DFT results

Formula  Symmetry  Theory  Calculated electronic band gap [eV]
PaCeNa$_2$Te$_4$  P2/m, no. 10  HSE  0.00
GaBiBa$_2$O$_6$  R$\bar{3}$m, no. 166  HSE  1.99
ordered Ba$_{1.5}$Sr$_{0.5}$YSbO$_6$  R3, no. 146  HSE  5.72
SnSb$_2$Te$_4$  R$\bar{3}$m, no. 166  HSE  0.46